{"formula": "BiSb2AsO6", "sg": "P-1", "xc": "DFT-r2SCAN", "formation energy from the elements [eV/atom]": -1.3}